Computed values

hexagonal Ti<sub>2</sub>CSe [P6<sub>3</sub>/mmc, no. 194] / DFT (r2SCAN) / shear modulus G 125 GPa / elastic modulus (E) 302 GPa
tetragonal Cr<sub>2</sub>Al [I4/mmm, no. 139] / DFT (r2SCAN) / shear modulus G 119 GPa / elastic modulus (E) 268 GPa
orthorhombic ZrB [Pbam, no. 55] / DFT (PBE) / shear modulus G 110.9 GPa / elastic modulus (E) 271 GPa
cubic Li<sub>2</sub>EuGe [Fm-3m, no. 225] / DFT (r2SCAN) / shear modulus G 26.1 GPa / elastic modulus (E) 64 GPa
tetragonal PbBe<sub>4</sub>O<sub>5</sub> [P-42<sub>1</sub>m, no. 113] / r2SCAN+rVV10 / shear modulus G 61 GPa / elastic modulus (E) 141 GPa
tetragonal MnHg [P4/mmm, no. 123] / DFT (r2SCAN) / shear modulus G 20 GPa / elastic modulus (E) 54 GPa
GeSiP2N6 [C2/c] / DFT (r2SCAN) / shear modulus G 214 GPa / elastic modulus (E) 506 GPa
cubic GdHg<sub>2</sub>Cd [Fm-3m, no. 225] / DFT (r2SCAN) / shear modulus G 21 GPa / elastic modulus (E) 57 GPa
Tl2HgBr4 [Pbam] / r2SCAN+rVV10 / shear modulus G 7 GPa / elastic modulus (E) 19 GPa
GdAu2Cd [Fm-3m] / DFT (r2SCAN) / shear modulus G 16 GPa / elastic modulus (E) 47 GPa
CsCd4As3 [P4/mmm] / DFT (r2SCAN) / shear modulus G 16 GPa / elastic modulus (E) 41 GPa
cubic Rb<sub>2</sub>KRhF<sub>6</sub> [Fm-3m, no. 225] / DFT (r2SCAN) / shear modulus G 17 GPa / elastic modulus (E) 44 GPa